Computed values

r2SCAN with HSE06 band edges run on rhombohedral YOF, tantalum interstitial, optimal growth conditions for doping, Ta at 0 eV on a chemical-potential scale where the pure element is 0 (remark: a lower state may be missing; not checked against measurements) finished: formation energy (charge +2, Fermi level at VBM) = -2.23 eV, formation energy (charge +1, Fermi level at VBM) = 1.66 eV
r2SCAN with HSE06 band edges run on wurtzite BeO (P63mc), phosphorus-for-oxygen substitution, optimal growth conditions for doping, P at -0.48 eV and O at -5.72 eV on a chemical-potential scale where the pure elements are 0 (remark: not checked against measurements) finished: formation energy (charge +2, Fermi level at VBM) = 0.10 eV, formation energy (charge +1, Fermi level at VBM) = 3.14 eV, formation energy (charge 0, Fermi level at VBM) = 6.26 eV, formation energy (charge -1, Fermi level at VBM) = 10.79 eV, defect formation energy at mid-gap = 6.00 eV
r2SCAN with HSE06 band edges run on 3C-SiC (F-43m), interstitial As, in the growth that favours it most, with chemical potentials relative to the elements of 0 eV for As (remark: a lower state may be missing; an unsure finite-size correction; not checked against measurements) finished: formation energy (charge +3, Fermi level at VBM) = 5.62 eV
r2SCAN+rVV10 with HSE06 band edges run on AlSb, phosphorus interstitial, optimal growth conditions for doping, P at -0.98 eV on a chemical-potential scale where the pure element is 0 (remark: a lower state may be missing; not checked against measurements) finished: formation energy (charge +1, Fermi level at VBM) = 2.85 eV, formation energy (charge 0, Fermi level at VBM) = 3.51 eV, formation energy (charge -1, Fermi level at VBM) = 4.25 eV, formation energy (charge -2, Fermi level at VBM) = 6.72 eV, formation energy (charge -3, Fermi level at VBM) = 8.63 eV, defect formation energy at mid-gap = 3.37 eV
r2SCAN with HSE06 band edges run on YAG (Y3Al5O12), phosphorus interstitial, optimal growth conditions for doping, P at 0 eV on a chemical-potential scale where the pure element is 0 (remark: a lower state may be missing; not checked against measurements) finished: formation energy (charge +2, Fermi level at VBM) = -0.44 eV, formation energy (charge +1, Fermi level at VBM) = 2.90 eV, formation energy (charge 0, Fermi level at VBM) = 7.50 eV, formation energy (charge -1, Fermi level at VBM) = 11.68 eV, formation energy (charge -2, Fermi level at VBM) = 17.68 eV
r2SCAN with HSE06 band edges + a hydrogenic model with r2SCAN's band mass run on tetragonal BaTiO3, sodium interstitial, optimal growth conditions for doping, Na at 0 eV on a chemical-potential scale where the pure element is 0 (remark: the perfect host is probably unstable at 0 K; a lower state may be missing; not checked against measurements) finished: formation energy (charge 0, Fermi level at VBM) = 3.07 eV
r2SCAN with HSE06 band edges run on GeSi3 (P-4m2), molybdenum-for-germanium substitution, ordered phase of the alloy, optimal growth conditions for incorporation, chemical potentials of -1.41 eV (Mo) and 0 eV (Ge) relative to their elemental references (remark: not checked against measurements) finished: formation energy (charge 0, Fermi level at VBM) = 4.17 eV, formation energy (charge -1, Fermi level at VBM) = 5.07 eV, defect formation energy at mid-gap = 4.17 eV
HSE06 run on MgO, phosphorus-for-oxygen substitution, Δμ_i = 0 for all elements, relative to the elemental phases (remark: an unsure finite-size correction; not checked against measurements) finished: formation energy (charge +5, Fermi level at VBM) = 0.39 eV
r2SCAN with HSE06 band edges run on Pb2ZrTiO6 (R3m), tantalum-for-titanium substitution, optimal growth conditions for doping, Ta at -5.25 eV and Ti at -5.26 eV on a chemical-potential scale where the pure elements are 0 (remark: not checked against measurements) finished: formation energy (charge +1, Fermi level at VBM) = -2.31 eV, defect formation energy at mid-gap = -0.37 eV
r2SCAN with HSE06 band edges run on monoclinic ZrO2, gold interstitial, optimal growth conditions for doping, Au at 0 eV on a chemical-potential scale where the pure element is 0 (remark: a lower state may be missing; not checked against measurements) finished: formation energy (charge +2, Fermi level at VBM) = 0.44 eV, formation energy (charge +1, Fermi level at VBM) = 2.56 eV, formation energy (charge 0, Fermi level at VBM) = 6.38 eV, formation energy (charge -1, Fermi level at VBM) = 9.75 eV, defect formation energy at mid-gap = 5.16 eV
r2SCAN with HSE06 band edges run on ceria (CeO2) (Fm-3m), molybdenum interstitial, optimal growth conditions for doping, Mo at -0.04 eV on a chemical-potential scale where the pure element is 0 (remark: a lower state may be missing; an unsure finite-size correction; not checked against measurements) finished: formation energy (charge +6, Fermi level at VBM) = -10.17 eV, formation energy (charge +5, Fermi level at VBM) = -8.94 eV, formation energy (charge +4, Fermi level at VBM) = -7.92 eV
r2SCAN with HSE06 band edges run on ScAl7N8 (Cm), arsenic-for-scandium substitution, ordered phase of the alloy, optimal growth conditions for incorporation, chemical potentials of 0 eV (As) and -3.33 eV (Sc) relative to their elemental references (remark: the host itself is unstable; the chemical potentials are unsure; an unsure finite-size correction; not checked against measurements) finished: formation energy (charge -3, Fermi level at VBM) = 18.34 eV, formation energy (charge -4, Fermi level at VBM) = 23.96 eV